Simulation summary

According to PBEsol ΔSCF on r2SCAN+rVV10 geometries, a Cl atom (in Cl5W; bonded to W, and to Hf of the surface; one of 2 alike) of reacted WCl6 (split into Cl5W (on Hf and O) and Cl (on Hf)) on bare monoclinic HfO2(-111) (coverage 0.76 per nm²) (remark: not checked against measurements; other products may be lower) has a core-level Cl 2p3/2 binding-energy shift (relative to Cl bonded to W in gaseous WCl6) of -1.58 eV.